Formula; Symmetry; System; Functional; Remark; Result
Sn2TeS6; P-31m; 2D form, 1 layer; r2SCAN+D3(BJ); -; cleavage energy 0.28 J/m2
Sn4S3Se4Te; R3m; neutral antisite tellurium on the tin sublattice (next to 3 S and 3 Se), 24-atom cell, from the pure elements; PBEsol; -; formation energy 1.22 eV
Ba2TiRuO6; P4/mmm; oxygen-site nitrogen (next to 2 Ru), 1 in 18; PBEsol; -; substitution energy 2.21 eV
CsZnAs(11-20) surface; P-6m2; 6.3 Å film; HISS+SOC; -; calculated smallest direct gap 1.889 eV
Cs2RuF2Br4; I4/mmm; -; optB88-vdW; -; largest spin moment on one atom 1.466 μB
Mg2LaZn4; I4/mmm; (100) surface, 6.9 Å film; optB88-vdW; -; surface energy 1.36 J/m2
Sr3Al3Ge2SbO14; P321; Sc substituting for Sr, 1 in 6; r²SCAN; -; "lattice constant a 8.147 Å; lattice constant c 5.116 Å; mean distance from the doped site to its 8 nearest neighbours 2.372 Å; change in volume per atom -2.872 %"
Cd5Zn2Se3Te4; R3m; neutral vacant zinc site (next to 1 Se and 3 Te), 42-atom cell, from the pure elements; LDA; doubtful: it includes the strain energy of another functional's geometry; formation energy 2.74 eV
Ti3SiGe2; P63/mmc; -; HISS; -; density of states within about 0.4 eV of the Fermi level 0.213 states/eV per atom
PbCdSeTe; R3m; As substituting for Te, 1 in 7; PBEsol; -; "calculated widest gap near the Fermi level 1.164 eV; calculated gap between filled and empty levels 0.000 eV"
YZn6Ga2; P4/mmm; Ti substituting for Y, 1 in 4; r²SCAN; -; "lattice constant a 3.959 Å; lattice constant c 9.194 Å; mean distance from the doped site to its 16 nearest neighbours 3.216 Å; change in volume per atom -1.581 %"
TiCo; Pnma; -; MEAM (force field); doubtful: it relaxed to a cell whose proportions differ from the given one's by over 8%; volume 12.8 Å³/atom
TiRh2; Pnma; (100) surface, 10.5 Å film; HSE06; -; density of states within about 0.2 eV of the Fermi level 0.448 states/eV per atom
Sn2SSe3; P3m1; tin-site aluminum (site 1 of 4), 1 in 12; r2SCAN+rVV10; -; substitution energy -0.34 eV
BaSr3Zn8Al2Sn6; Fmm2; -; r²SCAN; -; "density 5.961 g/cm³; mean distance to the nearest neighbour 2.850 Å; lattice constant a 9.047 Å; lattice constant b 9.056 Å; lattice constant c 22.98 Å; mean distance from Ba to its 16 nearest neighbours 3.571 Å"
V4N2PAs; P-6m2; nitrogen-site oxygen, 1 in 8; r²SCAN; -; substitution energy -0.61 eV
Pt2Cu13(001) surface; P-1; 10.9 Å film; r2SCAN+SOC; -; density of states within about 0.2 eV of the Fermi level 0.326 states/eV per atom
Rb2KNbO4; I-42m; neutral antisite rubidium on the potassium sublattice, 32-atom cell; r²SCAN; -; "calculated widest gap near the Fermi level 3.753 eV; calculated gap between filled and empty levels 3.753 eV"
Cd4SnS4Se; Cm; neutral vacant cadmium site (site 4 of 4), 30-atom cell; PBEsol; -; density of states within about 0.4 eV of the Fermi level 0.158 states/eV per atom
SrMg2H6; P4/mmm; neutral vacant strontium site, 72-atom cell; LDA; -; "calculated widest gap near the Fermi level 2.422 eV; calculated gap between filled and empty levels 0.000 eV"
Hf3TiMo4N4; I4mm; -; MACE-MPA-0 (machine-learned potential); -; volume 12.9 Å³/atom
Pb4S3Se(100) surface; Pmmn; 4.2 Å film; r²SCAN; -; "mean distance to the nearest neighbour 2.720 Å; distance between the film's outermost nuclei 2.089 Å; shortest distance between two atoms 2.701 Å"
V2Pt9Au; P4/mmm; neutral vacant platinum site (site 3 of 4), 24-atom cell; v2-sregTM; -; "density of states within about 0.4 eV of the Fermi level 0.880 states/eV per atom; spin polarisation near the Fermi level 14.67 %; largest spin moment on one atom 1.051 μB"
Ge2Bi2Se5; Cm; (010) surface, 11.5 Å film; PBEsol; -; ionization energy 4.54 eV
alpha-Li2O; -; lithium-site manganese, 1 in 32; MS1; -; largest spin moment on one atom 3.351 μB
BaSrZnAl(11-20) surface; R3m; 8.9 Å film; r²SCAN; -; work function 2.79 eV
TiCoGe(10-10) surface; P63mc; 6.9 Å film; HSE06; -; density of states within about 0.2 eV of the Fermi level 0.601 states/eV per atom
MgCd4O5; I-4; -; r²SCAN; -; mean electron effective mass 0.14 m_e
Co3In2O8(110) surface; C2/m; 4.9 Å film; PBEsol; -; "density of states within about 0.2 eV of the Fermi level 0.559 states/eV per atom; spin polarisation near the Fermi level -84.58 %; largest spin moment on one atom 1.637 μB"
NiTe(11-20) surface; R3m; 5.2 Å film; r2SCAN+rVV10+SOC; -; work function 4.67 eV
CaCu2Ga3; P6/mmm; neutral Cu vacancy, 36-atom cell, from the pure elements; PET-OMat-S (machine-learned potential); -; formation energy 0.38 eV
In2PSb; Pm; neutral In-on-P antisite (site 2 of 3), 24-atom cell; LDA; -; calculated gap between filled and empty levels 0.000 eV